Computed values

1. CsCdZn3As3 (cesium cadmium zinc arsenide) (Pmm2), neutral vacancy on the As sublattice (next to 2 Cd and 6 Zn), cell size N_atoms = 32: HSE calculated widest gap near the Fermi level 0.283 eV, calculated gap between filled and empty levels 0.000 eV
2. ordered Mg0.875Zn0.125O (Cm): LDA calculated widest gap near the Fermi level 2.631 eV, calculated gap between filled and empty levels 2.631 eV
3. ZnPS3, Ag dopant on a Zn site in a sheet, 1 of 6 replaced: HSE calculated widest gap near the Fermi level 3.090 eV, calculated gap between filled and empty levels 0.000 eV
4. NaMn3O6 (sodium manganese oxide) (C2/m), S dopant on an O site (site 1 of 2), 1 of 18 replaced: HSE calculated widest gap near the Fermi level 0.989 eV, calculated gap between filled and empty levels 0.000 eV, net spin moment of the cell 24 μB, largest spin moment on one atom 2.956 μB